With DFT-r2SCAN, we obtain for the (101) face of Nb5Se4 [I4/m, no. 87] (9.7 Å film) a surface energy of 1.34 J/m2.
With PET-MAD-S 1.6 (machine-learned potential), we obtain for the point defect Bi_Sn (site 1 of 2) in a sheet of Se4Sn3 (1 in 12) a substitution energy of -0.10 eV.